Computed values

Within HSE06, MoZnN2 (space group P6_3/mmc) is found to have a heat of formation of -0.31 eV atom⁻¹.

Within LDA, Ir3Co (space group Pm-3m) (on the lattice of Ir3Rh) (remark: doubtful) is found to have a mean magnitude of the group velocity on the Fermi surface of 3.550 10⁵ m/s.

Within TASK, K3RbAg2Bi2 (space group Pm) is found to have a calculated band gap of 2.15 eV.

strontium tellurate (space group P2/c) was studied in PBEsol, where its effective mass of electrons equals 0.50 m0.

Within r2SCAN+D3(BJ), LuSb2O4Cl (space group P4/mmm) is found to have a static dielectric constant ε0 of 33.2.

Cd2Ru (space group P4/mmm) was studied in PBEsol+SOC, where its largest single-site spin moment (m_max) equals 0.285 Bohr magnetons and its largest absolute orbital contribution to an atom's magnetic moment equals 0.014 Bohr magnetons.

Within r2SCAN+D3(BJ), rocksaline MoMgN2 (+4.5% biaxial strain in the (10-10) plane, other dimensions held) is found to have an E_strain of 71.31 meV/atom and a mean biaxial stress (tension positive) of 23.93 GPa.

Within HLE17, Be2TeO (space group Cm) is found to have an orientationally averaged effective hole mass (harmonic average) of 0.763 m0.

Within PBEsol, Sc4PAsSb2 (space group P2/m) is found to have an electronic DOS in a window of about ±0.4 eV centered on the Fermi energy of 0.260 states/eV per atom, a shear modulus (VRH average) of 45.13 GPa, a VRH Young's modulus of 114.9 GPa, a polycrystalline Poisson's ratio ν (Hill average) of 0.273, a polycrystalline longitudinal sound velocity of 5.322 km s⁻¹ and a transverse wave speed cT in a polycrystalline solid of 2.973 km s⁻¹.

PtZrGe (space group P6_3mc) was studied in HSEsol, where its calculated band gap equals 0.00 eV.

PdRb2O2 (space group Immm) was studied in SevenNet-l3i5+D3(BJ) (machine-learned potential), where its cell volume per atom equals 18.3 Å^3/atom.

Sr2RbO6At (space group R-3) was studied in r2SCAN+D3(BJ)-ATM, where its orientationally averaged effective hole mass (harmonic average) equals 2.858 m0.